First-principles data

Q: What does r²SCAN give for CuScSnS₃ (space group No. 11)?
A: The volume is 20.2 Å³/atom.

Q: What does r²SCAN give for Hf₂ZrNiCu₂Ga₃ (space group No. 38)?
A: The volume is 15.7 Å³/atom.

Q: What does r2SCAN+U give for LiMo3O8 (space group C2/m)?
A: The volume is 13.7 Å³/atom.

Q: What does r²SCAN give for La₄NbN₅ (space group No. 79)?
A: The volume is 16.9 Å³/atom.

Task: estimate the r²SCAN result for Mg₂MoCo₅B₂ (space group No. 127).
Answer: volume 11.0 Å³/atom

Q: What does r2SCAN+U give for Ca₂MnNpO₆ (space group No. 148)?
A: The volume is 13.3 Å³/atom.

Q: What does r²SCAN give for Y6Si2PSe3 (space group C2/m)?
A: The volume is 24.4 Å³/atom.

Task: estimate the r²SCAN result for SrVCoP₂ (space group No. 119).
Answer: volume 17.9 Å³/atom